Computed values

[r2SCAN molecular dynamics] Cl/Si(100) at a coverage of 10.2 nm⁻² (substrate initially bare with p(2×2) buckled dimers), recoil ejection of SiCl3 from the surface, whole SiCl3 group kicked along the outward surface normal, 1 Si–Si bond to the surface, group's Si atom 1.03 Å below the topmost atom, 1.18 nm² cell, 0 K (remark: not checked against measurements): est. post-escape outward K.E. of SiCl3 (recoil energy 3.347 eV) = 0.08 eV, est. post-escape outward K.E. of SiCl3 (recoil energy 3.579 eV) = 0.28 eV, est. post-escape outward K.E. of SiCl3 (recoil energy 3.929 eV) = 0.60 eV